Within r2SCAN, LaCuSn3 (Cmmm, #65) is found to have a mean Bader atomic volume of lanthanum of 24.7 Å^3, a mean Bader atomic volume of copper of 16.5 Å^3 and a mean Bader atomic volume of tin of 28.5 Å^3.
Within r2SCAN+rVV10, PbMgSnBr6 (P4_2nm, #102) is found to have a mean Bader atomic volume of lead of 25.3 Å^3, a mean Bader atomic volume of magnesium of 6.1 Å^3, a mean Bader atomic volume of tin of 23.6 Å^3 and a mean Bader atomic volume of bromine of 40.2 Å^3.
Within r2SCAN, MgRh3Al2 (P-3m1, #164) is found to have a mean Bader atomic volume of magnesium of 4.7 Å^3, a mean Bader atomic volume of rhodium of 21.8 Å^3 and a mean Bader atomic volume of aluminum of 5.6 Å^3.
Within r2SCAN, RbMgAlH6 (Imma) is found to have a mean Bader atomic volume of rubidium of 27.6 Å^3, a mean Bader atomic volume of magnesium of 5.8 Å^3, a mean Bader atomic volume of aluminum of 4.5 Å^3 and a mean Bader atomic volume of hydrogen of 11.9 Å^3.